At the r2SCAN level, Li2MgSiO4 (I-4) shows a density of 2.64 g/cm³, an energy above competing phases of 24 meV/atom and a cohesive energy of 5.40 eV/atom.
At the r2SCAN+U level, hexagonal Cu$_{4}$Co$_{3}$AlO$_{8}$ (P6$_{3}$/mmc) shows a formation energy of -1.39 eV per atom.
According to r2SCAN, rhombohedral Ti$_{3}$MoC$_{4}$ (R$\bar{3}$m) has a bulk modulus of 289 GPa.
According to r2SCAN+rVV10, Co2Ge3Te3 (R-3) has a shear modulus of 70 GPa and a Young's modulus of 169 GPa.
According to r2SCAN+rVV10, monoclinic Tm$_{5}$S$_{7}$ (C2/m) has a width of the clear window above the lowest plasmon of 1.52 eV, a width of the hyperbolic range of photon energy of 0.06 eV, a chroma C* of 12, a lightness L* of 45, a redness a* of -1 and a yellowness b* of -12.
According to SCAN, monoclinic NaPb$_{2}$LaSnSe$_{5}$ (Cm) has a volume of 28.6 Å³ per atom.
At the r2SCAN+rVV10 level, rhombohedral Bi$_{2}$SF$_{4}$(10$\bar{1}$1) (R3m) shows a surface energy of 0.50 J/m².
At the PBEsol level, LiGaTiSiO6 (Cm) shows a shear modulus of 73 GPa and a Young's modulus of 193 GPa.
According to r2SCAN, spinel MgRh2O4 (Fd-3m) (temperature: 300) has a lattice thermal conductivity along c at 300 K by the Boltzmann equation in r2SCAN of 55.97 W/(m K).
At the HSE06 level, LaSn3P3 (C2/m) shows a volume of 26.9 Å³ per atom.
At the the Bethe-Salpeter equation (on r2SCAN's bands, from G0W0's gap) level, rhombohedral NaMgScSe$_{3}$ (R3m) (gap: G0W0) shows a calculated photon energy of the first bright exciton (counted from G0W0's gap) of 3.42 eV.
According to phonons at Γ and the response to a field (r2SCAN+rVV10), rhombohedral ZrI$_{2}$ (zirconium(II) iodide) (R$\bar{3}$m) (temperature: 600, bands: hse06, carriers: electrons, doping: 19) has a static permittivity, as AMSET was given it of 11.4 and a polar phonon's effective energy of 28 meV.
According to an optimally tuned hybrid (PBE-based, with a spin-orbit correction), hexagonal BeMoN$_{2}$ (P6$_{3}$mc) has a calculated excess of the least direct gap over the band gap, by the optimally tuned hybrid of 0.10 eV.
According to r2SCAN, orthorhombic RhSi (rhodium monosilicide) (Pnma) has a highest zone-centre line's slope with pressure of 3.64 cm⁻¹ per GPa, a highest zone-centre line's Grüneisen parameter of 1.68, a highest Raman-active line's slope with pressure of 3.64 cm⁻¹ per GPa, a least Grüneisen parameter of a zone-centre line above 50 cm⁻¹ of 0.28, a bulk modulus under hydrostatic pressure of 202 GPa and a highest vibration at Γ, without the longitudinal shift of 440 cm⁻¹.
At the r2SCAN level, rhombohedral Ti$_{6}$CrFe$_{14}$AlSi$_{6}$ (R$\bar{3}$) shows a largest atomic moment of 1.15 μB, a magnetisation of 0.00 T and a lead of parallel spins over the best other order of -79 meV per magnetic atom.
At the B3LYP level, triclinic CaGe$_{3}$Se$_{4}$ (P1) shows a static dielectric constant of 21.7.
At the strained cells' levels (r2SCAN, without spin-orbit coupling) level, cubic Mg$_{6}$NiO$_{8}$ (Fm$\bar{3}$m) shows an electrons' deformation potential of 1.5 eV.
According to Boltzmann equation in the hybrid HSE06, InIrS3 (R-3) (temperature: 300) has a mean lattice thermal conductivity at 300 K by the Boltzmann equation in HSE06 of 8.85 W/(m K), a lattice thermal conductivity in its worst direction at 300 K by the Boltzmann equation in HSE06 of 6.20 W/(m K), a ratio of the best direction's lattice thermal conductivity to the worst's at 300 K by the Boltzmann equation in HSE06 of 1.64, a mean width of the phonons, as a share of their frequency, at 300 K by the Boltzmann equation in HSE06 of 0.87 % and a share of the lattice thermal conductivity that is tunnelling between modes at 300 K by the Boltzmann equation in HSE06 of 1.44 %.
At the HSE06 level, rhombohedral BaZn(CO$_{3}$)$_{2}$ (R$\bar{3}$c) shows a scattering efficiency of the strongest Raman line above 50 cm⁻¹ in HSE06 of 42.8 10⁻⁹ per cm and steradian, a scattering efficiency of all the Raman lines above 50 cm⁻¹, longitudinal ones aside, in HSE06 of 157.7 10⁻⁹ per cm and steradian, a share of the strongest Raman line in the spectrum's area, in HSE06 of 27 % and a highest vibration at Γ, without the longitudinal shift, in HSE06 of 1471 cm⁻¹.
According to r2SCAN's bands fitted to HSE06's (with spin-orbit coupling), stannite Cu$_{2}$CdSiTe$_{4}$ (I$\bar{4}$2m) (temperature: 300, bands: hse06, carriers: holes, doping: 19) has a band gap of the bands used, in HSE06 with spin-orbit coupling of 1.09 eV.
At the r2SCAN level, hexagonal NaMn$_{2}$Te$_{3}$ (P6$_{3}$/mmc) shows a density of 5.37 g/cm³, an energy above competing phases of 40 meV/atom, a cohesive energy of 3.06 eV/atom and a states at Fermi level of 0.47 per eV per atom.
According to r2SCAN+rVV10, monoclinic NaGeTe$_{2}$(010) (P2/c) has a surface energy of 0.34 J/m².
According to DD-r2SCANH with spin-orbit coupling, SrSbSe2F (Pca21) has an excess of the least direct gap over the band gap by DD-r2SCANH of 0.00 eV.
According to r2SCAN, tetragonal TiNiCu$_{2}$ (I4/mmm) has a density of 7.94 g/cm³, an energy above competing phases of 50 meV/atom, a cohesive energy of 4.46 eV/atom and a states at Fermi level of 0.65 per eV per atom.
According to r2SCAN, monoclinic ZnGeAsP(010) (Cc) has an ionization energy of 5.36 eV.
At the r2SCAN+rVV10 level, cubic Sc$_{2}$Zr$_{2}$O (Fd$\bar{3}$m) shows a volume of 20.6 Å³ per atom.
According to r2SCAN+U, the (011) surface of Cu3Ta7O19 (P-1) has a surface energy of 1.24 J/m².
At the r2SCAN level, Sc2SeS (P63/mmc) shows a shear modulus of 58 GPa and a Young's modulus of 146 GPa.
According to r2SCAN, monoclinic AcNbO$_{4}$ (P2$_{1}$/c) has a volume of 15.9 Å³ per atom.
At the PBEsol, for one domain at 0 K level, ScAl3N4 (Pmn21) shows a size of the longitudinal piezoelectric coefficient d along c of 15.8 pC/N.
At the derived from AMSET without the carriers' screening of phonons (r2SCAN's bands fitted to HSE06's, with spin-orbit coupling), and from the phonons' Boltzmann equation (r2SCAN+rVV10) level, MgSb2I2 (P-3m1) (temperature: 300) shows a peak figure of merit with holes at 600 K for the lattice scaled from 300 K of 0.21.
At the r2SCAN+rVV10 level, triclinic Ga$_{3}$OCl$_{5}$(001) (P$\bar{1}$) shows a surface energy of 0.11 J/m².